formula; space group; system; method; result
MgY2SiO6; R-3, no. 148; -; r2SCAN+rVV10; V/N 10.2 Å^3/atom
scandium oxide Sc3O; R-3c, no. 167; -; AM05; density of states within about 0.2 eV of the Fermi energy 1.136 states/eV per atom
Y2SbSe; R-3m, no. 166; -; DFT-LDA; Debye temperature from elastic constants 308.6 K
SrCa5O6; C2/m; -1% biaxial strain in the (001) plane; N12; "E_strain 2.454 meV per atom; mean biaxial stress (tension positive) -2.447 GPa"
Hg2SnSiP4; I-4, no. 82; -; PET-OMat-S (machine-learned potential); formation energy from the elements -0.01 eV atom⁻¹
Li-Tl compound Li3Tl; Fm-3m, no. 225; at 3 GPa; HSEsol; lowest q = 0 optical phonon frequency ν_opt (minus sign if imaginary) 219.2 cm-1
CoNi2; I4/mmm; -1% biaxial strain in the (001) plane; mBEEF; V/N 10.4 Å^3/atom
HfSeH2; R3m, no. 160; (0001) biaxial strain, ε = -0.75%; BLYP; calculated energy band gap 0.82 eV